compound; symmetry; case; measured; theory; ΔE_f [eV/atom]
rhombohedral InYTe2; R-3m, #166; -; -; r²SCAN; -1.2
α-FeNaO2; -; -; formation enthalpy -698 kJ/mol (trigonal, 298 K); PBE0; -1.8
monoclinic ordered Ba0.5Sr0.5PtO3; P21/c, #14; -; -; r²SCAN; -1.7
rhombohedral Zr2CoCaO6; R-3, #148; -; -; r²SCAN; -3.1
monoclinic CuCaGe2O6; C2/c, #15; -; -; r²SCAN+U+rVV10; -2.0
monoclinic CoLa2NaO6; P21/c, #14; -; -; r²SCAN; -2.5
TiSi39C40; Pm; -; -; r²SCAN; -0.3
orthorhombic TaO5As; Cmc21, #36; -; -; r²SCAN; -2.2
tetragonal ReZn4N5; I-4, #82; -; -; HSE; 0.0
monoclinic Cu15AgGd16O48; C2/m, #12; -; -; HSE; -1.9
monoclinic SrB2Se4; P21/c, #14; -; -; r²SCAN; -0.8
orthorhombic W31N48; Amm2, #38; -; -; r²SCAN; -0.5
orthorhombic Zr2ThGe2N; Pmmn, #59; -; -; r²SCAN; -1.1
orthorhombic ScTbCaO4; Pnma, #62; -; -; r²SCAN; -3.7
anatase-type ZrO2; -; -; ZrO2 (monoclinic, P21/c): formation enthalpy -261.5 kcal/mol (298 K); r²SCAN; -3.7
Y3Al4Si5; R-3m; -; -; r²SCAN; -0.5
orthorhombic Sn2Er2SiTe; Cmcm, #63; -; -; r²SCAN; -0.8
HfV2O7; P21; -; -; r²SCAN; -2.9
cubic Tc2TiSi; Fm-3m, #225; -; -; r²SCAN; -0.6
rhombohedral Bi3Se2S2; R-3m, #166; spin polarisation off; -; r²SCAN+rVV10; -0.3
HfCuSb2; I-42d; -; -; HSE06+D3; 0.0
GeN; P3m1; -; -; r²SCAN; 0.0
orthorhombic In2Pt2Sc; Pmmn, #59; -; -; r²SCAN; -0.9
monoclinic LiGeSiN3; Cc, #9; -; -; r²SCAN+rVV10; -0.9
K2Sc6S9; P-31m; -; -; r²SCAN; -2.1
tetragonal ZnGeP2; P-4m2, #115; -; ZnGeP2 (I-42d): formation enthalpy -96.7 kJ/mol; r²SCAN; -0.3
hexagonal Al2La; P6/mmm, #191; -; Al2La (Fd-3m): formation enthalpy -150.7 kJ/mol; r²SCAN; -0.5
tetragonal Zr6CsTe2; I4/mmm, #139; -; -; GGA-PBEsol; -0.5
trigonal Al2Ni3Ti; P-3m1, #164; -; -; r²SCAN; -0.6
tetragonal In2Ca3N3; I4/mmm, #139; -; -; r²SCAN; -0.6
tetragonal W3K4O10; I4/mmm, #139; -; -; r²SCAN; -2.3
monoclinic HfNb4C3NH; Cm, #8; -; -; r²SCAN; -0.8